DFT results

At the r2SCAN+rVV10 level, Rb2TiO3 (Cmcm) shows a volume of 17.1 Å³ per atom.